DFT results

## IrRh2Zn in #65
DFT (LDA) results
density of states within about 0.2 eV of the Fermi energy: 0.870 states/eV per atom
average electron speed at the Fermi level: 4.399 10⁵ m/s

## Ca2CuO3 in #71, uniaxial [001] strain of +0.5%
DFT-HSE06 results
density of states within about 0.2 eV of the Fermi energy: 0.088 states/eV per atom
elastic strain energy: 0.193 meV/atom
uniaxial normal stress (compression negative): 0.986 GPa